compound  system  theory  remark  result
amorphous indium gallium oxide with an atomic In:Ga ratio of 1:5  Ga atom (bonded to 4 O; to 5 O without the defect; 3.94 Å from the defect) at an O vacancy (charge 0; the missing O was bonded to 1 In and 2 Ga; nearest metals In at 1.4 Å, Ga at 1.5 Å, Ga at 2.5 Å, In at 3.4 Å and Ga at 3.6 Å)  DFT (r2SCAN)  such values missed their lab check; a learned potential made the glass  ⁷¹Ga quadrupolar coupling constant C_Q -12.7 MHz; asymmetry parameter of the nuclear quadrupole interaction 0.55
amorphous In-Ga-Zn oxide (In:Ga:Zn = 1:4:1)  Ga atom (bonded to 5 O at 1.91 to 2.04 Å), defect-free, quenched sample 5  LAK on r2SCAN geometries  such values missed their lab check; a learned potential made the glass  ⁷¹Ga quadrupolar coupling constant C_Q -11.5 MHz
amorphous gallium zinc oxide with an atomic Ga:Zn ratio of 5:1  Ga atom (bonded to 4 O; 3.06 Å from the defect) at interstitial H (charge -1; as H on metal; nearest metals Ga at 1.5 Å, Ga at 2.4 Å, Ga at 2.6 Å, Ga at 3.0 Å and Ga at 3.1 Å)  LAK on r2SCAN geometries  such values missed their lab check; a learned potential made the glass; usually not the lowest form at this charge  ⁷¹Ga quadrupolar coupling constant C_Q -18.6 MHz
amorphous gallium zinc oxide with an atomic Ga:Zn ratio of 1:1  Ga atom (bonded to 4 O; 3.52 Å from the defect) at an O vacancy holding one H (charge -1; as H on metal; the missing O was bonded to 2 Ga and 1 Zn; nearest metals Ga at 1.8 Å, Ga at 1.8 Å, Zn at 2.4 Å, Zn at 3.0 Å and Zn at 3.3 Å)  DFT (r2SCAN)  such values missed their lab check; a learned potential made the glass; metals trap two of the electrons; the sign means little, as η is near 1  ⁷¹Ga quadrupolar coupling constant C_Q 10.1 MHz; asymmetry parameter of the nuclear quadrupole interaction 0.95
am-Ga2O3  Ga atom (bonded to 4 O at 1.82 to 1.90 Å) (the lower in coupling of 2 such), pristine structure from quench run 8  r2SCAN with semicore states  such values missed their lab check; a learned potential made the glass; the sign means little, as η is near 1  ⁷¹Ga quadrupolar coupling constant C_Q -17.6 MHz
amorphous Ga-Zn oxide (Ga:Zn = 2:1)  Ga atom (bonded to 4 O; 3.52 Å from the defect) at interstitial H (charge -1; as H on metal; nearest metals Ga at 1.6 Å, Ga at 2.5 Å, Zn at 2.6 Å, Ga at 2.9 Å and Ga at 3.1 Å)  LAK on r2SCAN geometries  such values missed their lab check; a learned potential made the glass; usually not the lowest form at this charge  ⁷¹Ga quadrupolar coupling constant C_Q -18.6 MHz